DFT results

MACE-MPA-0 (machine-learned potential) run on TiSiC₂ (P3m1, #156) finished: bulk elastic modulus = 155 GPa